CSe2 (P42/mnm) was studied in DD-RSH-CAM, where its theoretical band gap E_g equals 4.11 eV.
Hg6Mg2S5Se3 (P3m1) ((11-20) biaxial strain, ε = +1.2%) was studied in DFT-PBEsol, where its theoretical band gap E_g equals 0.00 eV.
Within DSH, C21H12OSe2 (P2/c) (remark: doubtful: the cells may differ in a second way, such as a distortion that only some of them made, so their differences needn't come from the stated change) is found to have a theoretical band gap E_g of 2.25 eV.
Mo5Ge3 (I4/mcm) (uniaxial strain ε = -0.75% along [001]) was studied in HISS, where its theoretical band gap E_g equals 0.00 eV. Experiment gives unstrained Mo5Ge3 (I4/mcm) a band gap of 0 eV (metallic, no gap).
PbSn3Nb2 (Fdd2) was studied in HISS+SOC, where its theoretical band gap E_g equals 0.00 eV.
Within DFT-HSE06, Pt2In (P63/mmc) (+2% biaxial strain in the (0001) plane) is found to have a theoretical band gap E_g of 0.00 eV.
Sc5SbTe4 (Immm) was studied in DFT-HSE06, where its theoretical band gap E_g equals 0.00 eV.
Ni6PtPd3 (Cm) (Cm configuration, 36% heteroatomic pairs) was studied in HISS, where its theoretical band gap E_g equals 0.00 eV.